At the r²SCAN+rVV10 level, a self-trapped electron in Rb2AgAs3Se6 (space group P21/c) (remark: no self-trapped carrier was found) shows an E_ST of 0.00 eV.
At the r²SCAN with HSE06 band edges level, F on O's site in γ-Y2Si2O7 (space group P21/c) (site 4e at 0.29 0.55 0.14) (remark: further charges may be stable) shows a zero-phonon line energy E_ZPL for capture of a hole by the defect with charge -1 of 4.41 eV, a Franck-Condon shift d_FC for capture of a hole by a center of charge -1 of 1.82 eV, an avg. phonon energy (h⁺ capture at q = -1) of 64 meV, a classical barrier height E_b for nonradiative h⁺ capture at q = -1 of 0.93 eV, a peak photon energy emitted if hole capture by the -1 charge state is radiative of 2.60 eV and an emission linewidth at room temperature for hole capture by the -1 charge state of 0.87 eV.